Simulation summary

- interstitial O at the coincidence interface of RuAl(110) with Ti-terminated TiN(111), one impurity atom per 1.64 nm², near-coincidence match of 13:21 surface cells, in-plane rotation 11.3°, misfit accommodated by straining TiN 1.7% and -1.2%: r2SCAN (remark: not checked against measurements; an idealized interface, with no sites tried inside the TiN; the conductor would break within itself first) E_seg,FS (interstitial site in bulk RuAl, solute on the RuAl fracture surface, negative if favourable) -2.24 eV